{"compound": "vysotskite (PdS)", "space_group": "P42/m", "system": "Ni_Pd (site 3 of 3), sublattice concentration 1/16", "method": "DFT-PBEsol", "substitution energy E_sub [eV]": 0.24}
{"compound": "Ti3Sb", "space_group": "Pm-3m", "system": "(111) surface, 7.1 Å film", "method": "DFT (LDA)", "work function [eV]": 4.29}
{"compound": "V3WCr", "space_group": "C2/m", "method": "DFT-r2SCAN", "volume per atom [Å3/atom]": 13.4}
{"compound": "Hf6CN5", "space_group": "Cmmm", "method": "PET-MAD-S 1.6 (machine-learned potential)", "formation energy from the elements [eV atom⁻¹]": -1.81}
{"compound": "Hf-Ir compound HfIr8", "space_group": "I4/mmm", "system": "(100) face, film 8.2 angstroms in thickness", "method": "r2SCAN+SOC", "theoretical energy gap [eV]": 0.00}
{"compound": "Al2Ga2Se3S2", "space_group": "Cm", "method": "DFT-PBEsol", "formation energy from the elements [eV atom⁻¹]": -0.67}
{"compound": "Bi2Sb4S4Te5", "space_group": "Cm", "system": "2D sheet, 1L", "method": "HSE06+D3(BJ)", "ionization energy [eV]": 5.45}
{"compound": "Ni2TlSe2", "space_group": "I4/mmm", "system": "(101) surface, 7.3 Å film", "method": "DFT-PBEsol", "mean nearest-neighbor separation [Å]": 2.358, "slab thickness between the outermost nuclei [Å]": 6.465, "minimum interatomic distance [Å]": 2.222}